DFT results

When the initial uptake of tetrakis(dimethylamido)hafnium with no inhibitor on bare TiC(100) vs. amorphous HfO<sub>2</sub> (6.7 OH nm⁻²) (precursor at 10 Pa) is calculated with transition-state theory on r2SCAN+rVV10 (no better than guessing on published processes) (remark: this method missed its lab check on sticking probabilities; first steps on ideal surfaces, not a film's selectivity; one patch of a glass that a learned potential made; the limits are for a further step that takes 1 s or no time; this approach missed its lab check on selectivity; uptake on TiC(100) may be too high), the lower limit of log10 of the uptake rate on TiC(100) over that on HfO2 (350 °C) is -5.9 and the upper limit of log10 of the uptake rate on TiC(100) over that on HfO2 (350 °C) is 0.0.